Task: estimate the r2SCAN+rVV10 result for the band of the up-and-down vibration of H bonded to three Mo (mixed with the in-plane vibration of H bonded to three Mo; one mode per cell) at the reacting site after the step SiH4 → SiH3* + H* on pristine Mo(110) (1.1 nm² cell) (remark: such values missed their lab check in r2SCAN+rVV10; the product may have lower forms).
Answer: harmonic wavenumber 1227 1/cm and harmonic frequency with H replaced by D 872 1/cm

Task: estimate the DFT (r2SCAN) result for a complex of N at the Se position and Al at the Zn position in zincblende zinc(II) selenide (F-43m, cubic) (charge 0, C3v symmetry, local vibrational mode: the 4th highest of 4, 2-fold degenerate).
Answer: harmonic wavenumber 303 1/cm